When the (150) orthorhombic N1 V2 Zn1 surface [Cmcm] is calculated with GGA-PBEsol, the work function is 4.00 eV.